Simulation summary

NbWS2Se2 [P3m1], +2% biaxial strain in the (0001) plane
functional: GFN1-xTB (tight binding)
volume: 18.2 Å³/atom

trigonal tellurium [P3121], +2.4% uniaxial strain along [1-100]
functional: PBEsol
lowest optical phonon at the zone centre (negative if imaginary): 79.50 cm⁻¹

TaW2MoTe8 [Pmm2]
functional: r2SCAN
calculated band gap: 0.00 eV

GaBSb2 [R3m], at 3 GPa
functional: PBEsol
density of states within about 0.2 eV of the Fermi level: 0.081 states/eV per atom

ordered In1.5Al1.5N2P [P3m1], at 3 GPa
functional: PBE
density of states within about 0.4 eV of the Fermi level: 0.091 states/eV per atom

berlinite (AlPO4) [P3221], -4.5% uniaxial strain along [11-20]
functional: PET-OMat-S (machine-learned potential)
energy relative to the unstrained cell: 5.688 meV/atom
uniaxial stress, positive in tension: -2.946 GPa

zinc silicon nitride [P-6m2]
functional: rev-vdW-DF2
volume: 12.1 Å³/atom

CoMnO3 [R-3], -0.8% biaxial strain in the (0001) plane
functional: MACE-MPA-0 (machine-learned potential)
remark: not the ground state
volume: 10.3 Å³/atom